gallium mononitride (GaN), Cd-Mn pair (Cd_Ga–Mn_Ga), charge 0, spin 3/2, about Cs symmetry, nucleus: Ga with 4 N at 1.89 to 2.01 Å, 3.24 Å from the atom with the most spin, mean of 2 alike
functional: DFT-HSE06
e²qQ/h for ⁶⁹Ga: 17.6 MHz
quadrupole asymmetry parameter: 0.63
Voronoi atomic spin population ρ: 0.010 electrons
PAW-sphere s spin population of the atom: 0.004 electrons
spin-up minus spin-down p occupation in the atom's PAW sphere: 0.007 electrons

chlorinated m-HfO2(-111) with 2.3 terminal Cl and 6.9 bridging Cl per nm², recoil ejection of HfCl3 from the surface, kick along the outward normal to the group HfCl3 as a whole with ligands that it shared with its neighbours, which has 4 Hf-O and 5 Cl-Hf bonds to the surface and whose Hf lies 2.16 Å below the highest atom, 1.31 nm² cell at 0 K
functional: r2SCAN molecular dynamics
remark: not checked against measurements; may be off, as the trajectory didn't conserve energy well; the threshold for a recoil of one of its atoms alone could be quite different
recoil energy threshold: 16.8 eV
ratio of the threshold recoil energy T_th to the fixed-atom removal energy E_rem: 1.09

substitutional Cl on the Si site at the Si-terminated CoSi2(111)/Ta-terminated WC-type TaN(0001) coincidence interface, one solute atom per 0.86 nm², matched at 7:12 surface cells, rotated by 10.9°, TaN strained by -2.2% and -2.2%
functional: DFT-PBEsol
remark: the same calculation in r2SCAN missed its lab check; an idealized interface, with no sites tried inside the TaN; the conductor would break within itself first
ΔW_sep per solute atom (Rice-Wang), solute on the CoSi2 fracture surface, negative for embrittlement: -2.03 eV

a-GaZnO (Ga:Zn = 1:5), O atom (bonded to 1 Ga and 2 Zn; 2.79 Å from the defect) at interstitial H (charge -1; as a hydroxyl; nearest metals Ga at 2.4 Å, Zn at 2.4 Å, Zn at 2.8 Å, Zn at 3.0 Å and Zn at 3.1 Å)
functional: HSE06 on r2SCAN geometries
remark: such values missed their lab check; a learned potential made the glass; metals trap two of the electrons, and in HSE06 such forms are almost never as stable as charge +1; includes a lasting rearrangement of the glass
oxygen-17 quadrupolar coupling C_Q: 5.48 MHz

initially bare MgO(100), then modified (O replaced by 2 F: 11.4 per nm²), recoil ejection of MgF from the surface, kick along the outward normal to the group MgF as a whole with ligands that it shared with its neighbours, which has 4 Mg-F and 1 F-Mg bonds to the surface and whose Mg lies 0.45 Å below the highest atom, 1.41 nm² cell at 0 K
functional: DFT-r2SCAN
mean partial charge from Bader analysis on the magnesium attached to it before momentum transfer: 1.70 e

substitutional Ni at a site 2.2 Å below the Ti(0001) surface
functional: RPBE on rescaled rev-vdW-DF2 geometries
remark: the same calculation in rev-vdW-DF2 missed its lab check on pure metals; magnetic, but relaxed without spin
energy of substituting an atom from ferromagnetic solid nickel for titanium, with the removed atom going to solid titanium: -0.16 eV
energy change on moving the impurity to this site from an equivalent site 4.5 Å below the surface: 0.00 eV

gas-phase abstraction Cu(CH3NC(CH3)NCH3) + H → Cu(CH3NC(CH3)NCH2) + H2, Me-amd: N,N'-dimethylacetamidinate
functional: ωB97M-V//ωB97X-D3(BJ)
remark: this method missed its lab check on transition metals' reaction enthalpies
ΔH_rxn at 298 K: -96.1 kJ mol⁻¹
Gibbs free energy of reaction at 100 °C and 1 bar: -98.7 kJ mol⁻¹
Gibbs free energy of reaction at 200 °C and 1 bar: -100.0 kJ mol⁻¹
Gibbs free energy of reaction at 300 °C and 1 bar: -101.3 kJ mol⁻¹
Gibbs free energy of reaction at 400 °C and 1 bar: -102.8 kJ mol⁻¹

solid Os(C10H16)(cod) (C10H16 has SMILES C=C[CH-]CCC(C)=C([CH2-])C), molecular crystal, space group Pbca, 8 formula units per primitive cell, hypothetical packing copied from the Ru analogue
functional: r2SCAN-D4//rev-vdW-DF2
remark: the same calculation in rev-vdW-DF2 missed its lab check on differences between like compounds
vibrationless sublimation energy Δ_subE at 0 K: 104.0 kJ mol⁻¹
ΔH_subl at 298 K (est., static energy less 2RT): 99.1 kJ mol⁻¹
D4 London dispersion contribution to the sublimation energy (no vibrations): 74.5 kJ mol⁻¹